According to PET-OMat-S (machine-learned potential), L21 AlRh₂Mn has a volume of 13.6 Å3/atom. At the r2SCAN meta-GGA level, monoclinic NiCoFe₄ (space group P2/m) shows a DOS within ~0.4 eV of EF of 0.714 states/eV per atom, a spin polarisation near the Fermi level of -63.35 % and a highest spin magnetic moment among all atomic sites of 2.967 μ_B. According to DFT (PBEsol), InGaSeS (space group Pm) has a calculated electronic band gap of 0.42 eV. At the PET-MAD-S 1.6 (machine-learned potential) level, rhombohedral AlPt₂Y (space group R3̄m) shows a lowest ω_opt(Γ) (< 0 if imaginary) of 117.4 cm-1.